First-principles data

Calculations on NaLiCo2O4 [R-3m] (1 + 1 superlattice) with PET-MAD-S 1.6+D3(BJ) (machine-learned potential) yield an atomic volume of 9 A^3/atom.

Calculations on KAlO2 (potassium aluminate) [No. 194] with HSE06 yield a computed bandgap energy of 6.3 eV.